Task: estimate the PBEsol+SOC result for InCu (Pmma).
Answer: density of states within about 0.2 eV of the Fermi level 0.270 states/eV per atom

Task: estimate the r²SCAN result for Zr2Nb2SnGe (Cmcm).
Answer: energy of formation -0.59 eV/atom

Q: What does HSE06 give for Ti2PdCoZn2In2 (P-4m2)?
A: The calculated band gap is 0.00 eV.

Q: What does GGA-PBEsol give for Mg2LuAs2 (P-3m1) (remark: without LO-TO splitting)?
A: The top optical phonon is 285 cm-1.

Task: estimate the SevenNet-l3i5 (machine-learned potential) result for Ta4HfNb3C4 (P1).
Answer: energy of formation -0.60 eV/atom

Task: estimate the LDA result for B19 MoRh (Pmma).
Answer: volume 14.0 Å³/atom

Q: What does GGA-PBEsol give for Rb2NaRhI4Br2 (C2/m)?
A: The volume is 37.2 Å³/atom.

Q: What does PET-OMat-S (machine-learned potential) give for Ba2PbS3 (P-3m1)?
A: The shear modulus (Hill average) is 24.10 GPa, the Young's modulus (Hill average) is 61.09 GPa, the elastic constant C11 is 73.86 GPa, the elastic constant C12 is 24.60 GPa, the elastic constant C13 is 33.18 GPa and the elastic constant C33 is 64.51 GPa.